Calculated properties

Crystal; Case; Theory; Remark; C_Q (e²qQ/h) of ¹⁷O [MHz]
InGaZnO4 with an amorphous structure; "O atom (bonded to 2 In, 1 Ga and 1 Zn; 2.93 Å from the defect) at an O vacancy holding two H (charge 0; as two H on metals; the missing O was bonded to 2 In and 1 Zn; nearest metals In at 2.0 Å, In at 2.4 Å, Zn at 3.2 Å, Ga at 3.3 Å and Ga at 3.6 Å)"; LAK on r²SCAN geometries; "such values missed their lab check; a learned potential made the glass"; 3.27